Computed values

CuAu-I ordered InGaAs2, Fe at the Ga position, an ordered alloy, in its lowest form at each charge; HSE06 (remark: not checked against measurements); relaxation volume (charge 0): -0.9 Å³; slope of the formation energy with tensile biaxial strain in the (001) plane (charge 0): -7 meV/%; slope of the formation energy with tensile strain under uniaxial stress along [100] of the tetragonal cell (charge 0): -3 meV/%
polar orthorhombic HfO2 (space group 29) with cation-site Y at 6.25% and compensating O vacancies on 1.56% of the O sublattice, (111) film at -2% biaxial strain, one quasi-random Hf30Y2O63 cell, uniform polarization reversal through the tetragonal structure; LDA (remark: not checked against measurements); switching barrier: 51.0 meV per formula unit; energy of the reversed state relative to the start, with the dopants left in place: 18.9 meV per formula unit; spontaneous polarization (half the charge switched along c): 54.5 μC/cm²
bare (10-10) surface of AlN, ordered monolayer of the phosphonic acid C7H9O3P (R-PO(OH)2 → RPO3H* + H*, R = benzyl, H* on a surface anion); BEEF-vdW on rev-vdW-DF2 geometries (remark: not checked against measurements; a small difference, which magnifies errors; at one density or more, protons moved, so the layer isn't quite the equation's product); reaction energy per added molecule (on going from 2.59 to 3.24 per nm², negative if favourable): -6.7 eV
polar orthorhombic Hf0.5Zr0.5O2(111) thin film (space group Pca2_1) with iridium (111) top and bottom electrodes shorted together, 6 cation planes thick, ordered alloy, fcc Ir strained to fit the film, abrupt single-domain model, polarization counted from cubic fluorite, with 1/2 O removed and 1/2 N added for each outermost cation at its top interface, polarized away from the top interface; RPBE on r2SCAN+rVV10 geometries (remark: not checked against measurements; includes any change in the interface's reconstruction); energy change from the stoichiometric interface (relative to O2 and N2 at 0 K, uncorrected): 2.57 eV per O replaced
R3m InGaZnO4 with Pb substituted for 6.25% of the Zn atoms (7.7×10²⁰ cm⁻³), crystal with Ga and Zn in separate layers, periodic array of neutral dopants, at the undoped r2SCAN lattice, site symmetry m, no spin-orbit coupling; LAK on r2SCAN geometries (remark: not checked against measurements); calculated mean energy of the Pb s level in the gap (above the valence band edge): 1.25 eV; calculated bottom of the Pb s level in the gap (above the valence band edge): 1.22 eV; calculated top of the Pb s level in the gap (above the valence band edge): 1.28 eV; filling of the Pb s level in the gap: 100 %; share on Pb of the Pb s level in the gap: 28 %
bixbyite indium(III) oxide in Ia-3, no. 206, defect pair of the In vacancy and Ga at the In position, in its lowest form at each charge; r2SCAN (remark: not checked against measurements); lowest principal value of the elastic dipole (positive if it expands the crystal) (charge -3, Fermi level at the valence band top): -2.5 eV; middle principal value of the elastic dipole (positive if it expands the crystal) (charge -3, Fermi level at the valence band top): -1.3 eV; highest principal value of the elastic dipole (positive if it expands the crystal) (charge -3, Fermi level at the valence band top): 4.3 eV
oxidation of GeH(SiH3)(OH)-SiH3 (cluster model of SiGe) at the Ge-Si bond by CH₃CO₃H in the presence of HF in water, 3 further explicit waters, etchant at 1 mol/L, its parts already together, multistep oxidation; B3LYP-D4/C-PCM (remark: this method missed its lab check; ωB97M-V's barriers for Ge and SiGe are far above those from measured etch rates); Gibbs energy rise at 25 °C (between the two points that set ωB97M-V's barrier): 58.5 kJ/mol
CH2OH/Rh(111) precovered with hfac at a density of 1.3 nm⁻², 1.57 nm² cell, hfac: hexafluoroacetylacetonate; r2SCAN+rVV10//rev-vdW-DF2 (remark: the same calculation in rev-vdW-DF2 missed its lab check on clean surfaces; the slab's lower magnetic state isn't used; the clean surface's cell may differ in width); change in adsorption energy from the clean surface (positive if weaker): -0.35 eV
sapphire (aluminum oxide), defect pair of Mg at the Al position and Ga at the Al position, charge +1, spin 1, about C1 symmetry, nucleus: Al with 6 O at 1.82 to 1.99 Å, 6.59 Å from the atom with the most spin; HSE06 (remark: the isotropic part lacks core polarization); principal ²⁷Al hyperfine value (smallest in size): -10.7 MHz; principal ²⁷Al hyperfine value (middle in size): -11.8 MHz; principal ²⁷Al hyperfine value (largest in size): -12.2 MHz
C-type scandia, defect pair of the Sc vacancy and N at the O position, charge +1, C1 symmetry, local vibrational mode: the highest of 2; HSE06 at r2SCAN's lattice (remark: its lab check passed, but had no case like this); harmonic wavenumber: 1121 cm-1
gallium zinc oxide (amorphous, 5 Ga per 1 Zn), O atom (bonded to 2 Ga and 1 Zn at 1.82 to 2.08 Å), defect-free, quenched sample 7; HSE06 on r2SCAN geometries (remark: such values missed their lab check; a learned potential made the glass); quadrupole coupling C_Q of ¹⁷O: 6.13 MHz
indium gallium oxide (amorphous, 1 In per 1 Ga), O atom (bonded to 2 In and 1 Ga; 2.87 Å from the defect) at an O vacancy with one H 2.6 Å away (charge -1; as H on metal; the missing O was bonded to 2 In and 1 Ga; the metals nearest to the vacant site are Ga at 1.6 Å, In at 1.9 Å, In at 2.0 Å, Ga at 3.6 Å and In at 3.7 Å); LAK on r2SCAN geometries (remark: such values missed their lab check; a learned potential made the glass; metals trap two of the electrons, and in HSE06 such forms are almost never as stable as charge +1); quadrupole coupling C_Q of ¹⁷O: 4.35 MHz
hafnon (hafnium orthosilicate), defect pair of the O vacancy and Ti at the Hf position, charge 0, atom: Ti with 7 O at 2.02 to 2.24 Å, part of the defect; r2SCAN (remark: the vacancy's electrons may be shared out unevenly); Bader charge of Ti (ground state): 2.29 e
subsurface O interstitial at the Si-terminated PtSi(011) surface, axes b < a < c, 1.3 O atoms/nm², most stable site up to 2.37 Å deep; r2SCAN+rVV10 on rescaled rev-vdW-DF2 geometries (remark: the same calculation in rev-vdW-DF2 missed its lab check on pure metals; metastable, as a structure with a displaced host atom lies lower; reference state: metastable, as a structure with a displaced host atom lies lower); energy relative to O on the surface: 1.55 eV
diamond-structure Si (Fd-3m) in which Be replaces 1.56% of the atoms (N_Be = 7.7×10²⁰ cm⁻³), periodic array of neutral dopants, at the undoped r2SCAN lattice, no spin-orbit coupling; TASK on r2SCAN geometries (remark: the same calculation in HSE06 missed its lab check); calculated change in the band gap on doping (between the host-like band edges): -0.128 eV
ZrO2:(Al,V) in the polar Pca2₁ phase, on 3.12% and 3.12% of cation sites respectively, stress-free, one quasi-random Zr30AlVO64 cell, uniform polarization reversal with oxygen crossing the cation planes, through Pbcm; r2SCAN (remark: the same calculation in r2SCAN+rVV10 missed its lab check; real films switch at far lower fields); intrinsic coercive field from the path's steepest slope (forward): 13.6 MV/cm; intrinsic coercive field from the path's steepest slope (backward): 14.4 MV/cm
zinc-blende indium(III) phosphide in F-43m, no. 216, defect pair of O at the P position and N at the P position, charge +1; r2SCAN; Bader charge of P (mean over 3 atoms 5.4 Å from the defect's centre): -0.82 e; Bader charge of P (one atom 5.5 Å from the defect's centre): -0.83 e; Bader charge of P (one atom 6.1 Å from the defect's centre): -0.82 e
Mo–O bond cleavage in MoO2(OH)-OMoO2OH (a cluster model of MoO3) by HF2⁻ in aqueous solution, no further explicit waters, etchant at 1 mol/L, a path on which the metal first binds the new group; PBE0-D3(BJ)/SMD//B3LYP-D4 (remark: this method missed its lab check; the change with temperature is unreliable; another path, with a much lower barrier, may be taken instead; the metal has fewer neighbors than in many solids, so may react far more easily than its film; the metal may hold too few waters; with so few waters the barrier may be far off; ωB97M-V's barriers on metals are below measured ones; forms with a further bridge, which can be much lower, were left out); log10 of the Eyring rate per bond in s⁻¹ (80 °C, 1 mol/L of etchant): 9.9
antipolar orthorhombic HfO2 (space group Pbca) in which yttrium substitutes for 6.25% of the cations and hydrogen for 3.12% of the anions, stress-free, one quasi-random Hf30Y2O62H2 cell; r2SCAN+rVV10 (remark: not checked against measurements); shortest edge of the pseudocubic cell: 5.005 Å; middle edge of the pseudocubic cell: 5.068 Å; longest edge of the pseudocubic cell: 5.229 Å
the reaction Si3H8* → SiH3SiH2SiH2* + H* on Si-terminated TaSi2(10-12) precovered with 9.2 Cl per nm², 1.53 nm² cell; harmonic transition-state theory on r2SCAN+rVV10//rev-vdW-DF2 (remark: the same calculation in rev-vdW-DF2 missed its lab check on clean surfaces' barriers; the surface itself rearranges; an adsorbed state may be short-lived; it may split as it lands; the layer has a lower arrangement that the search missed; the layer rearranges into a higher form than its reference, and a lower one may exist; may include a further rebuilding of the surface; the layer is metastable; getting through the layer probably has a higher barrier); log10 of the forward rate constant in s⁻¹ (200 °C): -0.4; log10 of the forward rate constant in s⁻¹ (300 °C): 1.5; log10 of the forward rate constant in s⁻¹ (400 °C): 2.9
palladium monosilicide in Pnma, no. 62, self-supporting film (orientation (010), thickness 1.38 nm), 8 atomic layers, 300 K, current along [001]; PBEsol on rescaled r2SCAN geometries (remark: not checked against measurements); ballistic conductance per width: 5.45 G₀/nm; ballistic conductance per cross-sectional area: 0.308 ×10¹⁵ S/m²; ratio to the bulk's ballistic conductance per area: 0.665; ratio to the bulk's conductivity (at the same constant relaxation time): 0.353
α-cristobalite SiO2(101) with 4.9 single silanols per nm², loss peak (mostly the antisymmetric N-C stretch of CH3 bonded to N) in the infrared difference spectrum (after less before, reacting groups only, field normal to the surface, 20 cm-1 line width) of the step O-Mo(NMe2)3* → O-MoH(NMe2)2* + MeN=CH2 (earlier: Mo(NMe2)4 binds at O-H and loses NMe2 as HNMe2), 1.6 nm² cell; r2SCAN+rVV10 (remark: not checked against measurements; the product may have lower forms); infrared intensity lost (per cell, as that of one line of the same height): 9.4 km/mol
zinc-blende cadmium telluride in F-43m, no. 216, interstitial Si atom; DD-RSH-CAM (remark: the guest may have taken a host atom's site); distance from the Si atom to its nearest neighbour, Te (charge +4): 2.53 Å
post-reaction complex of the ligand exchange BBr3 + AlI3 → BBr2I + AlBrI2 in the gas phase, singlet; r2SCAN-D4//ωB97X-D3(BJ) (remark: not checked against measurements); enthalpy at 298 K relative to the separated reactants: -23.3 kJ/mol